Calculated properties

Crystal	Space group	System	Theory	Remark	Substitutional energy [eV]
Si3CGe2	I-4m2	B substituting for C, 1 in 5	SevenNet-l3i5 (machine-learned potential)	-	-0.89
Li4Ag2ZnGe	R3m	Ga_{Ge} defect, 1 in 4	GGA-PBEsol	doubtful	0.09
RbGa3	F222	Si_{Ga} defect (4-fold site), 1 in 18	MACE-MPA-0 (machine-learned potential)	-	0.46
Ba2ScTaO6	Amm2	P_{O} defect (next to 2 Ta), 1 in 18	GGA-PBE	-	6.35
BaCu2As2	I4/mmm	Pd_{Cu} defect, 1 in 10	GGA-PBEsol	-	-0.57
ordered Sn0.5GeSi1.5N4	C2	Ga_{Si} defect (site 2 of 2), 1 in 6	GGA-PBE	-	3.00
Re2MoO9	Cmmm	N_{O} defect (site 3 of 4), 1 in 18	WC	doubtful: it includes the strain energy of another functional's geometry	3.43
RbTlO	P4/nmm	Cl_{O} defect, 1 in 8	MACE-MPA-0 (machine-learned potential)	-	-0.23
Cd3Hg3Se2Te4	P1	Au_{Hg} defect (site 1 of 3), 1 in 6	MACE-MPA-0 (machine-learned potential)	-	0.22
dolomite-type BaB2TiO6	-	Zr_{Ti} defect, 1 in 4	r²SCAN	doubtful	-1.15
CaNi2Si	P6_3/mmc	Zn_{Ni} defect, 1 in 16	GGA-PBEsol	doubtful	0.45
CaNiH3	R-3m	Ti substituting for Ca, 1 in 7	revTPSS	doubtful: it includes the strain energy of another functional's geometry	2.09